Relaxed structures from a DFT study of Se on Ge's site at the perfect screw dislocation in Ge (Fd-3m)

They can include metastable forms and reference structures, such as a clean host or a free molecule. Learned potentials proposed many of the starting structures, and made any amorphous part.

The defect in the dipole's cell (Ge575Se, charge +2), relaxed in r2SCAN:
576
Lattice="21.2816 -19.7002 2.0054 20.7081 19.7002 -2.014 0 0 16.0607" pbc="T T T"
Ge 30.175 10.246 -1.002
Ge 27.841 9.47 -0.782
Ge 13.861 6.908 -0.671
Ge 13.868 9.369 -0.74
Ge 25.526 6.189 -0.574
Ge 16.187 10.203 -0.592
Ge 23.175 10.283 -0.577
Ge 16.189 12.665 -0.554
Ge 25.488 13.592 -0.614
Ge 18.55 6.139 -0.501
Ge 20.864 6.98 -0.491
Ge 20.857 9.443 -0.534
Ge 23.169 12.748 -0.521
Ge 18.503 13.506 -0.478
Ge 18.58 3.678 -0.353
Ge 18.483 15.966 -0.332
Ge 20.786 16.823 -0.313
Ge 16.438 0.377 -0.041
Ge 34.035 0.373 0.032
Ge 40.809 0.405 0.006
Ge 20.717 19.279 -0.047
Ge 5.836 0.475 0.085
Ge 25.753 -3.654 0.401
Ge 14.11 -2.939 0.374
Ge 5.713 2.925 0.375
Ge 36.089 3.628 0.425
Ge 30.059 0.617 0.547
Ge 28.077 -2.823 0.561
Ge 33.755 2.807 0.586
Ge 8.044 3.677 0.628
Ge 11.831 -3.877 0.669
Ge 8.043 6.157 0.729
Ge 11.825 -6.298 0.751
Ge 30.47 -6.955 0.863
Ge 31.354 6.966 0.885
Ge 10.359 9.424 1
Ge 31.359 9.429 0.956
Ge 9.471 -6.991 1.085
Ge 10.357 6.956 1.084
Ge 32.789 -6.167 1.218
Ge 28.998 6.278 1.21
Ge 12.696 10.193 1.226
Ge 32.8 -3.684 1.34
Ge 28.985 3.854 1.299
Ge 26.676 10.291 1.273
Ge 26.674 12.76 1.34
Ge 7.064 -2.774 1.437
Ge 12.745 2.8 1.396
Ge 15.047 6.103 1.382
Ge 24.356 7.008 1.443
Ge 17.362 9.4 1.431
Ge 24.35 9.471 1.412
Ge 15.022 13.474 1.448
Ge 15.064 3.641 1.539
Ge 22.039 6.169 1.522
Ge 17.366 6.939 1.481
Ge 19.678 10.24 1.473
Ge 19.672 12.7 1.523
Ge 21.984 13.545 1.511
Ge 4.751 -3.639 1.56
Ge 35.136 -2.941 1.608
Ge 26.705 2.919 1.582
Ge 10.748 -0.567 1.675
Ge 19.755 2.859 1.688
Ge 22.062 3.706 1.662
Ge 21.955 16.004 1.664
Ge 26.656 0.453 1.898
Ge 17.533 -0.451 2.025
Ge 35.091 -0.505 2.027
Ge 24.389 -0.393 1.979
Ge 2.289 0.441 1.989
Ge 12.964 0.371 1.959
Ge 19.834 0.402 1.968
Ge 37.377 0.378 2.034
Ge 6.971 -0.339 2.115
Ge 20.041 -16.838 2.286
Ge 22.345 -15.982 2.301
Ge 22.238 -3.692 2.298
Ge 17.591 -2.91 2.276
Ge 24.544 -2.84 2.342
Ge 22.323 -13.521 2.441
Ge 19.958 -6.996 2.443
Ge 22.272 -6.153 2.45
Ge 15.284 -3.754 2.383
Ge 37.274 2.827 2.382
Ge 4.542 3.744 2.388
Ge 17.662 -12.764 2.49
Ge 24.637 -12.679 2.513
Ge 17.651 -10.3 2.539
Ge 24.636 -10.217 2.546
Ge 19.969 -9.458 2.491
Ge 15.299 -6.214 2.529
Ge 15.341 -13.602 2.587
Ge 26.958 -6.914 2.617
Ge 10.622 -2.893 2.615
Ge 12.986 -9.501 2.743
Ge 26.953 -9.373 2.684
Ge 12.987 -7.048 2.745
Ge 29.315 -3.649 2.691
Ge 32.543 3.664 2.713
Ge 29.298 -6.123 2.811
Ge 9.195 3.01 2.761
Ge 32.545 6.13 2.824
Ge 9.098 0.601 3.047
Ge 30.176 10.266 3.02
Ge 30.069 0.639 3.113
Ge 33.988 -7.053 3.228
Ge 8.299 -6.131 3.162
Ge 11.545 6.115 3.161
Ge 8.312 -3.655 3.283
Ge 31.625 -2.884 3.348
Ge 30.184 3.056 3.256
Ge 11.547 3.644 3.309
Ge 13.871 6.922 3.35
Ge 27.837 7.035 3.273
Ge 13.869 9.384 3.279
Ge 27.84 9.491 3.261
Ge 16.191 10.206 3.425
Ge 23.171 10.276 3.435
Ge 25.484 13.578 3.389
Ge 18.542 6.131 3.512
Ge 25.52 6.203 3.45
Ge 20.858 6.973 3.52
Ge 20.853 9.436 3.479
Ge 16.189 12.665 3.466
Ge 23.166 12.739 3.491
Ge 18.502 13.508 3.541
Ge 36.298 -3.77 3.611
Ge 3.547 -2.835 3.628
Ge 16.255 2.821 3.607
Ge 25.532 3.743 3.582
Ge 38.602 -2.917 3.703
Ge 23.227 2.898 3.693
Ge 18.568 3.668 3.658
Ge 18.484 15.969 3.691
Ge 20.785 16.824 3.709
Ge 27.929 -0.342 3.897
Ge 38.575 -0.461 3.986
Ge 3.378 -0.391 3.989
Ge 20.996 -0.418 4.003
Ge 16.301 0.372 3.982
Ge 23.275 0.442 3.968
Ge 40.861 0.402 4.014
Ge 20.709 19.278 4.012
Ge 13.982 -0.487 4.094
Ge 33.985 0.379 4.08
Ge 5.635 0.461 4.065
Ge 23.521 -16.804 4.283
Ge 18.874 -16.024 4.332
Ge 18.761 -3.728 4.3
Ge 21.065 -2.875 4.273
Ge 31.776 -0.578 4.338
Ge 18.789 -6.188 4.444
Ge 25.742 -3.637 4.415
Ge 14.108 -2.937 4.388
Ge 5.709 2.925 4.393
Ge 36.081 3.648 4.45
Ge 18.841 -13.562 4.476
Ge 25.807 -13.498 4.523
Ge 21.155 -12.717 4.46
Ge 21.145 -10.254 4.501
Ge 23.462 -9.412 4.539
Ge 16.476 -7.026 4.524
Ge 23.455 -6.948 4.483
Ge 28.058 -2.78 4.539
Ge 14.17 -12.783 4.642
Ge 16.482 -9.488 4.562
Ge 25.773 -6.105 4.58
Ge 11.776 -3.688 4.645
Ge 33.762 2.81 4.606
Ge 28.127 -12.682 4.694
Ge 14.166 -10.327 4.703
Ge 28.128 -10.225 4.707
Ge 7.987 3.862 4.683
Ge 11.781 -6.168 4.752
Ge 7.997 6.281 4.76
Ge 30.469 -6.988 4.884
Ge 31.354 6.963 4.899
Ge 30.458 -9.448 4.959
Ge 10.363 9.424 5.017
Ge 31.356 9.427 4.969
Ge 9.466 -6.967 5.111
Ge 10.352 6.965 5.093
Ge 32.823 -6.299 5.217
Ge 29.023 6.2 5.241
Ge 32.838 -3.877 5.285
Ge 29.012 3.742 5.345
Ge 12.698 10.187 5.26
Ge 26.658 10.318 5.294
Ge 7.074 -2.815 5.419
Ge 12.756 2.762 5.446
Ge 15.044 6.093 5.402
Ge 17.362 9.396 5.448
Ge 24.343 9.474 5.43
Ge 26.657 12.773 5.363
Ge 22.03 6.174 5.538
Ge 17.366 6.932 5.5
Ge 24.344 7.013 5.463
Ge 19.681 10.237 5.489
Ge 19.677 12.7 5.538
Ge 15.018 13.477 5.466
Ge 21.992 13.547 5.526
Ge 4.756 -3.66 5.563
Ge 35.116 -2.945 5.612
Ge 26.698 2.929 5.596
Ge 15.072 3.623 5.564
Ge 9.065 0.554 5.691
Ge 19.745 2.862 5.701
Ge 22.051 3.714 5.678
Ge 21.966 16.01 5.679
Ge 26.772 0.474 5.892
Ge 17.529 -0.454 5.992
Ge 35.187 -0.485 5.989
Ge 6.851 -0.386 5.981
Ge 24.47 -0.383 5.989
Ge 19.811 0.404 5.958
Ge 37.445 0.37 6.036
Ge 12.846 0.326 6.126
Ge 2.295 0.437 6.065
Ge 20.054 -16.843 6.303
Ge 22.356 -15.991 6.316
Ge 22.242 -3.684 6.316
Ge 17.584 -2.91 6.283
Ge 15.279 -3.757 6.402
Ge 24.549 -2.831 6.364
Ge 37.282 2.816 6.386
Ge 4.54 3.743 6.404
Ge 22.33 -13.53 6.456
Ge 17.664 -12.754 6.508
Ge 24.643 -12.688 6.528
Ge 19.971 -9.452 6.509
Ge 19.96 -6.99 6.462
Ge 15.3 -6.217 6.536
Ge 22.275 -6.146 6.468
Ge 15.346 -13.591 6.613
Ge 17.654 -10.292 6.556
Ge 24.633 -10.229 6.561
Ge 26.949 -6.949 6.624
Ge 9.195 2.88 6.63
Ge 12.981 -9.494 6.729
Ge 26.957 -9.415 6.692
Ge 12.978 -7.033 6.711
Ge 29.267 -3.67 6.662
Ge 32.51 3.642 6.725
Ge 29.272 -6.139 6.814
Ge 10.625 -3.021 6.778
Ge 32.528 6.115 6.839
Ge 31.713 -0.623 6.942
Ge 30.173 10.255 7.034
Ge 10.718 -0.61 7.063
Ge 8.279 -6.127 7.189
Ge 31.619 -3.038 7.198
Ge 11.524 6.112 7.171
Ge 33.99 -7.066 7.272
Ge 8.274 -3.657 7.332
Ge 30.178 2.916 7.323
Ge 11.507 3.638 7.294
Ge 27.827 7.049 7.256
Ge 13.867 9.368 7.3
Ge 27.834 9.495 7.258
Ge 13.861 6.907 7.366
Ge 16.187 10.203 7.44
Ge 25.49 13.589 7.421
Ge 18.551 6.139 7.532
Ge 25.517 6.204 7.46
Ge 20.866 6.98 7.543
Ge 20.858 9.442 7.499
Ge 23.176 10.283 7.457
Ge 16.188 12.665 7.479
Ge 23.17 12.747 7.513
Ge 36.289 -3.765 7.613
Ge 3.569 -2.84 7.637
Ge 16.276 2.827 7.636
Ge 25.526 3.746 7.6
Ge 18.502 13.505 7.554
Ge 38.59 -2.916 7.721
Ge 23.22 2.899 7.702
Ge 18.582 3.678 7.681
Ge 18.48 15.966 7.7
Ge 20.783 16.822 7.72
Ge 33.831 0.303 7.929
Ge 23.258 0.439 7.949
Ge 38.53 -0.464 8.034
Ge 3.521 -0.391 8.018
Ge 20.965 -0.416 8.002
Ge 27.815 -0.389 7.986
Ge 16.443 0.379 7.993
Ge 40.809 0.401 8.047
Ge 20.71 19.279 7.993
Ge 14.185 -0.471 8.076
Ge 5.838 0.474 8.119
Ge 30.015 0.597 8.18
Ge 23.517 -16.804 8.313
Ge 18.875 -16.024 8.343
Ge 18.754 -3.722 8.313
Ge 21.059 -2.873 8.287
Ge 25.744 -3.659 8.425
Ge 14.112 -2.937 8.406
Ge 5.713 2.924 8.408
Ge 36.063 3.616 8.446
Ge 18.844 -13.564 8.488
Ge 25.808 -13.499 8.549
Ge 21.155 -12.72 8.471
Ge 21.145 -10.259 8.515
Ge 16.467 -7.027 8.541
Ge 23.451 -6.957 8.498
Ge 18.782 -6.185 8.46
Ge 16.475 -9.489 8.579
Ge 23.46 -9.418 8.553
Ge 25.768 -6.123 8.589
Ge 28.057 -2.817 8.563
Ge 33.748 2.747 8.576
Ge 14.152 -12.774 8.658
Ge 14.149 -10.305 8.716
Ge 11.833 -3.874 8.7
Ge 8.044 3.677 8.66
Ge 28.12 -12.664 8.76
Ge 28.123 -10.213 8.751
Ge 11.826 -6.294 8.783
Ge 8.042 6.157 8.762
Ge 30.461 -6.983 8.889
Ge 31.354 6.966 8.917
Ge 30.459 -9.445 8.973
Ge 10.357 9.426 9.034
Ge 31.36 9.429 8.987
Ge 9.472 -6.984 9.118
Ge 10.357 6.958 9.117
Ge 32.791 -6.224 9.219
Ge 28.998 6.278 9.237
Ge 32.796 -3.775 9.276
Ge 28.991 3.859 9.308
Ge 12.691 10.205 9.265
Ge 26.677 10.29 9.319
Ge 12.746 2.801 9.43
Ge 15.046 6.108 9.419
Ge 24.35 9.473 9.448
Ge 26.675 12.76 9.38
Ge 7.066 -2.774 9.47
Ge 17.366 6.94 9.514
Ge 24.356 7.011 9.483
Ge 17.361 9.402 9.464
Ge 19.678 10.24 9.506
Ge 15.012 13.483 9.474
Ge 21.983 13.544 9.544
Ge 4.753 -3.641 9.594
Ge 35.097 -2.948 9.612
Ge 26.709 2.924 9.595
Ge 15.064 3.644 9.574
Ge 22.04 6.17 9.559
Ge 19.671 12.701 9.555
Ge 10.75 -0.566 9.707
Ge 19.758 2.859 9.724
Ge 22.065 3.707 9.701
Ge 21.954 16.004 9.696
Ge 26.625 0.463 9.92
Ge 34.949 -0.503 9.976
Ge 24.371 -0.39 10.004
Ge 2.285 0.44 10.027
Ge 12.966 0.373 9.992
Ge 19.837 0.403 10.013
Ge 37.275 0.358 10.037
Ge 17.536 -0.45 10.064
Ge 6.974 -0.339 10.148
Ge 20.04 -16.842 10.322
Ge 22.343 -15.985 10.335
Ge 22.239 -3.693 10.328
Ge 17.593 -2.91 10.31
Ge 15.285 -3.753 10.415
Ge 24.543 -2.836 10.367
Ge 37.246 2.81 10.404
Ge 4.542 3.746 10.421
Ge 22.321 -13.525 10.473
Ge 17.655 -12.769 10.518
Ge 24.633 -12.684 10.544
Ge 19.967 -9.461 10.522
Ge 19.957 -6.997 10.474
Ge 22.271 -6.153 10.481
Ge 15.335 -13.613 10.613
Ge 17.649 -10.304 10.569
Ge 24.632 -10.223 10.577
Ge 26.952 -6.928 10.641
Ge 15.3 -6.213 10.561
Ge 10.623 -2.892 10.648
Ge 26.946 -9.383 10.712
Ge 29.319 -3.67 10.671
Ge 30.145 0.559 10.738
Ge 32.541 3.629 10.703
Ge 12.987 -9.5 10.775
Ge 12.988 -7.048 10.777
Ge 29.281 -6.131 10.826
Ge 9.196 3.012 10.793
Ge 32.548 6.098 10.842
Ge 9.101 0.603 11.08
Ge 30.179 10.258 11.053
Ge 8.3 -6.131 11.197
Ge 31.63 -2.875 11.204
Ge 30.197 2.946 11.201
Ge 11.544 6.119 11.194
Ge 33.975 -7.037 11.264
Ge 8.314 -3.655 11.316
Ge 11.547 3.647 11.341
Ge 27.853 7.004 11.316
Ge 13.862 9.4 11.318
Ge 27.849 9.47 11.303
Ge 13.868 6.934 11.385
Ge 25.484 13.579 11.424
Ge 18.542 6.131 11.544
Ge 25.528 6.196 11.484
Ge 20.853 9.436 11.511
Ge 16.187 10.214 11.456
Ge 23.171 10.275 11.47
Ge 16.182 12.675 11.493
Ge 23.166 12.738 11.524
Ge 36.279 -3.757 11.618
Ge 16.257 2.819 11.64
Ge 25.552 3.735 11.61
Ge 20.859 6.973 11.554
Ge 18.497 13.514 11.57
Ge 38.585 -2.913 11.727
Ge 3.547 -2.836 11.661
Ge 23.244 2.894 11.728
Ge 18.569 3.668 11.692
Ge 18.473 15.976 11.714
Ge 20.778 16.827 11.737
Ge 28.028 -0.309 11.824
Ge 38.511 -0.455 11.991
Ge 3.38 -0.391 12.021
Ge 21.014 -0.417 12.048
Ge 16.302 0.37 12.018
Ge 23.303 0.437 12.015
Ge 40.818 0.402 12.038
Ge 20.696 19.282 12.027
Ge 13.982 -0.488 12.127
Ge 33.784 0.286 12.075
Ge 5.636 0.463 12.097
Ge 23.52 -16.804 12.316
Ge 18.766 -3.728 12.332
Ge 21.073 -2.875 12.307
Ge 31.524 -0.677 12.267
Ge 18.851 -16.034 12.36
Ge 25.768 -3.626 12.431
Ge 14.108 -2.938 12.42
Ge 5.711 2.927 12.424
Ge 18.832 -13.57 12.505
Ge 21.148 -12.72 12.49
Ge 21.144 -10.256 12.532
Ge 23.461 -6.945 12.513
Ge 18.791 -6.189 12.475
Ge 28.084 -2.744 12.513
Ge 36.039 3.617 12.471
Ge 25.809 -13.495 12.554
Ge 16.48 -9.492 12.592
Ge 23.463 -9.411 12.569
Ge 16.477 -7.029 12.555
Ge 25.782 -6.097 12.603
Ge 33.723 2.74 12.608
Ge 14.165 -12.793 12.667
Ge 28.128 -12.676 12.726
Ge 14.166 -10.336 12.732
Ge 28.131 -10.217 12.736
Ge 11.776 -3.69 12.677
Ge 7.988 3.866 12.714
Ge 11.782 -6.171 12.784
Ge 8 6.287 12.791
Ge 30.469 -6.967 12.904
Ge 31.363 6.935 12.919
Ge 30.459 -9.431 12.989
Ge 10.363 9.438 13.047
Ge 31.358 9.406 12.997
Ge 9.467 -6.973 13.144
Ge 10.353 6.976 13.124
Ge 32.813 -3.785 13.237
Ge 32.809 -6.234 13.253
Ge 29.055 6.112 13.268
Ge 12.69 10.223 13.296
Ge 26.661 10.309 13.325
Ge 29.069 3.616 13.358
Ge 15.044 6.092 13.43
Ge 26.659 12.767 13.394
Ge 7.074 -2.815 13.451
Ge 12.755 2.761 13.475
Ge 17.364 6.934 13.529
Ge 24.349 7.006 13.494
Ge 17.361 9.399 13.476
Ge 24.345 9.469 13.462
Ge 19.679 10.24 13.518
Ge 15.016 13.485 13.498
Ge 4.756 -3.66 13.595
Ge 35.108 -2.941 13.636
Ge 26.725 2.907 13.623
Ge 15.071 3.623 13.592
Ge 22.033 6.171 13.57
Ge 19.675 12.703 13.565
Ge 21.99 13.549 13.555
Ge 9.065 0.555 13.721
Ge 19.752 2.86 13.732
Ge 22.059 3.709 13.708
Ge 21.963 16.012 13.705
Ge 26.892 0.457 13.889
Ge 17.534 -0.456 14.025
Ge 35.112 -0.478 13.963
Ge 6.852 -0.386 14.011
Ge 24.552 -0.386 14.023
Ge 19.818 0.401 13.994
Ge 2.287 0.44 14.088
Ge 37.391 0.373 14.063
Ge 12.842 0.325 14.155
Ge 20.042 -16.842 14.328
Ge 22.349 -15.99 14.345
Ge 22.258 -3.682 14.346
Ge 17.585 -2.913 14.314
Ge 15.279 -3.76 14.433
Ge 24.575 -2.834 14.387
Ge 37.267 2.82 14.406
Ge 4.54 3.747 14.432
Ge 22.329 -13.527 14.485
Ge 17.65 -12.766 14.536
Ge 19.968 -9.455 14.54
Ge 19.963 -6.991 14.493
Ge 22.28 -6.146 14.498
Ge 15.331 -13.614 14.638
Ge 24.645 -12.681 14.558
Ge 17.65 -10.3 14.586
Ge 24.64 -10.217 14.591
Ge 15.299 -6.221 14.566
Ge 26.967 -9.395 14.721
Ge 12.977 -7.041 14.741
Ge 26.965 -6.922 14.653
Ge 29.256 -3.607 14.674
Ge 9.196 2.88 14.659
Ge 32.529 3.618 14.748
Ge 12.98 -9.504 14.758
Ge 29.298 -6.098 14.842
Ge 10.623 -3.022 14.808
Ge 32.529 6.1 14.873
Ge 10.716 -0.612 15.092
Ge 8.279 -6.129 15.219
Ge 11.524 6.113 15.199
Ge 33.973 -7.015 15.308
Ge 31.635 -3.046 15.258
Ge 11.506 3.639 15.323
Ge 27.843 7.013 15.267
Ge 8.273 -3.659 15.363
Se 31.822 -0.526 15.366
Ge 30.228 2.866 15.428
Ge 36.285 -3.757 15.639
Ge 25.543 3.728 15.625
Ge 3.567 -2.837 15.665
Ge 16.275 2.825 15.662
Ge 23.232 2.892 15.731
Ge 38.588 -2.912 15.751
Ge 38.527 -0.458 16.044
Ge 3.519 -0.388 16.041
Ge 20.989 -0.418 16.029
Ge 23.297 0.432 15.97
Ge 14.181 -0.474 16.104
Ge 27.905 -0.402 16.053
Ge 23.516 -16.801 16.339
Ge 18.759 -3.723 16.342
Ge 21.067 -2.875 16.314
Ge 18.866 -16.024 16.371
Ge 18.84 -13.563 16.516
Ge 21.154 -12.718 16.5
Ge 21.147 -10.257 16.544
Ge 23.458 -6.952 16.529
Ge 18.782 -6.186 16.489
Ge 25.811 -13.493 16.577
Ge 16.474 -9.493 16.608
Ge 23.464 -9.414 16.583
Ge 16.466 -7.029 16.571
Ge 25.778 -6.116 16.622
Ge 14.152 -12.784 16.687
Ge 14.147 -10.312 16.746
Ge 28.123 -12.655 16.79
Ge 28.129 -10.199 16.781
Ge 30.465 -9.426 17.004
